First-principles data

Within r²SCAN, Cl at an interstitial site (Clᵢ) in Ti₂N (dititanium nitride) in P4₂/mnm, no. 136 (ground-state site, Cl displaces host N from its site, 6-fold Ti coordination, ejected N off the lattice) is found to have a smallest ħω of the three localized Cl modes in a rigid host lattice of 44 meV, a Cl vibrational energy ħω (middle of three modes, frozen host lattice) of 49 meV and an energy of the highest of the three local vibrational modes of Cl in a frozen host lattice of 52 meV.

Within r²SCAN, Cl trapped at a vacancy in Au in Fm-3m (Cl next to 12 Au) is found to have a smallest ħω of the three localized Cl modes in a rigid host lattice of 17 meV, a Cl vibrational energy ħω (middle of three modes, frozen host lattice) of 17 meV and an energy of the highest of the three local vibrational modes of Cl in a frozen host lattice of 17 meV.